* RuRh₃Co₅ (space group Fmm2, No. 42): PBEsol formation energy per atom 0.10 eV/atom
* ZrTi4Se10 (space group P-3m1), neutral Se vacancy (site 2 of 5), 45-atom cell, from the pure elements: PET-MAD-S 1.6 (machine-learned potential) (remark: doubtful: it includes the strain energy of another functional's geometry) formation energy E_f 2.07 eV
* YScIr (space group P31m), Hf substituting for Y, 1 in 9: HSE06 N(E) within ~0.4 eV of E_F 0.765 states/eV per atom
* La₆IrCo (space group R3̄, No. 148): PBEsol formation energy per atom -0.19 eV/atom
* Zr₄PtZn (space group C2/m, No. 12), (100)-oriented surface, thickness t = 21.7 Å: PBEsol mean nearest-neighbour distance 2.826 Å, slab thickness between the outermost nuclei 19.68 Å, minimum interatomic distance 2.717 Å
* Cu2HgGeS3Se (space group Cm): MACE-MPA-0 (machine-learned potential) (remark: without LO-TO splitting) top zone-centre optical mode 314 cm⁻¹
* Nb3V2C2N3 (space group P3m1), neutral C vacancy (next to 3 Nb and 3 V), 40-atom cell: r²SCAN+SOC N(E) within ~0.4 eV of E_F 0.459 states/eV per atom
* SrYNi₂Ge₄ (space group C2, No. 5), Ba-for-Sr substitution (Ba_Sr), sublattice concentration 1/4: PBEsol+DMFT largest lasting magnetic moment of any d shell in the paramagnetic regime 0.066 Bohr magnetons, largest instantaneous d-electron local moment 0.986 Bohr magnetons
* wolframite indium niobate, Na-for-In substitution (Na_In), sublattice concentration 1/4: vdW-DF-cx calculated largest energy gap near the Fermi level 2.959 eV, calculated ε(lowest unoccupied) − ε(highest occupied) 0.000 eV
* GaAl₂As₃ (space group Pmn2₁, No. 31), (100)-oriented surface, thickness t = 12.1 Å: HISS calculated minimum direct band gap 2.202 eV
* In₆As₅Sb (space group P4̄m2, No. 115), Zn-for-In substitution (Zn_In) (site 3 of 3), 4.17% Zn-doped: r²SCAN lattice parameter a 4.380 Å, unit-cell parameter c 18.30 Å, mean distance between the dopant and its 4 nearest neighbours 2.499 Å, atomic volume change ΔΩ/Ω_0 -1.085 %
* VCu2 (space group P6/mmm), (10-11) surface, 10.0 Å film: r²SCAN workfunction 4.59 eV